First-principles data

Ge2Ga2Te5 [P-3m1, no. 164] ((0001) in-plane biaxial strain of -1%) was studied in rev-vdW-DF2, where its cell volume per atom equals 26.9 Å3/atom. V6GaRh [Pm-3] was studied in MACE-MPA-0 (machine-learned potential) (remark: without LO-TO splitting), where its highest phonon wavenumber at q = 0 (without LO–TO splitting) equals 178 cm⁻¹.